Calculated properties

compound & theory & result \\
\hline
Mg(difluoropyrazine)[Pt(CN)4] at +0.9% strain & PBE-D4 & SO2 binding energy 65.4 kJ mol⁻¹; CO2 binding energy 36.9 kJ mol⁻¹; density 1.77 g/cc; maximum diameter of a sphere that can diffuse through 4.3 Å \\
−0.2% strained [Ni(NH2-pyz)Pd(CN)4] & r²SCAN-D4 & SO2 binding energy 65.6 kJ mol⁻¹; density 1.63 g/cc; maximum diameter of a sphere that can diffuse through 3.9 Å; porosity φ 48.1 % \\